1. gas-phase dissociative electron attachment e⁻ + YCl2(OtBu) → YCl(OtBu)⁻ + Cl: PBE0-D3(BJ)//ωB97X-D3(BJ) (remark: not checked against measurements) minimum energy thermochemically required for the reaction at 0 K 4.21 eV
2. gas-phase dissociative ionization e⁻ + Zr(tBu)(OMe)3 → Zr(OMe)3 + tBu⁺ + 2 e⁻: B2GP-PLYP-D3(BJ)//ωB97X-D3(BJ) (remark: not checked against measurements) minimum energy thermochemically required for the reaction at 0 K 9.38 eV
3. gas-phase dissociative ionization e⁻ + P(NH2)(OtBu)2 → P(NH2)(OtBu)⁺ + OtBu + 2 e⁻: ωB97M-V//ωB97X-D3(BJ) (remark: not checked against measurements) minimum energy thermochemically required for the reaction at 0 K 9.68 eV
4. gas-phase dissociative electron attachment e⁻ + V(NtBu)H3 → VH3 + NtBu⁻: ωB97M-V//ωB97X-D3(BJ) (remark: not checked against measurements; unsure, as CCSD(T) disagrees; the double hybrid and the other functionals disagree) minimum energy thermochemically required for the reaction at 0 K 3.58 eV
5. ion-pair process e⁻ + Cr(CO)5(N2) → [Cr(CO)5]⁻ + [N2]⁺ + e⁻ (gas phase): B2GP-PLYP-D3(BJ)//ωB97X-D3(BJ) (remark: not checked against measurements; spin-contaminated) minimum energy thermochemically required for the reaction at 0 K 14.87 eV
6. the gas-phase ion-pair formation e⁻ + V(NtBu)F3 → V(NtBu)F2⁺ + F⁻ + e⁻: PBE0-D3(BJ)//ωB97X-D3(BJ) (remark: not checked against measurements) minimum energy thermochemically required for the reaction at 0 K 10.36 eV
7. gas-phase ion-pair formation e⁻ + ScCp2(SiH3) → ScCp(SiH3)⁺ + Cp⁻ + e⁻: B2GP-PLYP-D3(BJ)//ωB97X-D3(BJ) (remark: not checked against measurements) minimum energy thermochemically required for the reaction at 0 K 8.85 eV
8. gas-phase dissociative electron attachment e⁻ + As(NH2)(OtBu)2 → As(OtBu)2⁻ + NH2: PBE0-D3(BJ)//ωB97X-D3(BJ) (remark: not checked against measurements) minimum energy thermochemically required for the reaction at 0 K 2.05 eV
9. gas-phase dissociative electron attachment e⁻ + SbH2(NHtBu) → SbH2⁻ + NHtBu: ωB97M-V//ωB97X-D3(BJ) (remark: not checked against measurements) minimum energy thermochemically required for the reaction at 0 K 1.00 eV
10. gas-phase dissociative ionization e⁻ + SiF4(NHMe2) → SiF3(NHMe2)⁺ + F + 2 e⁻: CCSD(T)//ωB97X-D3(BJ) (remark: not checked against measurements) minimum energy thermochemically required for the reaction at 0 K 11.85 eV
11. gas-phase ion-pair formation e⁻ + Ti(GeH3)(NMe2)3 → Ti(NMe2)3⁺ + GeH3⁻ + e⁻: ωB97M-V//ωB97X-D3(BJ) (remark: not checked against measurements) minimum energy thermochemically required for the reaction at 0 K 6.49 eV
12. gas-phase electron-impact dissociative ionization TaF4(NiPr2) + e⁻ → F⁺ + TaF3(NiPr2) + 2e⁻: ωB97M-V//ωB97X-D3(BJ) (remark: not checked against measurements) minimum energy thermochemically required for the reaction at 0 K 23.44 eV